## short-circuited SrIrO3(001)/wurtzite AlN(0001)/SrIrO3(001) capacitor with IrO2-terminated electrodes, 8 cation planes thick, cubic perovskite SrIrO3 strained to fit the film, single domain
LDA on r2SCAN+rVV10 geometries results
remark: the same calculation in r2SCAN+rVV10 missed its lab check; an electrode reconstructed; an interface reacted; includes any change in the interface's bonding
change in the electron barrier on polarization switching (pointing away from the electrode minus toward it): 0.46 eV

## PdAl (P213, #198), off-center N on the Pd site
LAK + defect scattering theory results
remark: not checked against measurements; a host atom left its site as it relaxed
residual resistivity in the dilute limit: 58.1 μΩ cm per at.%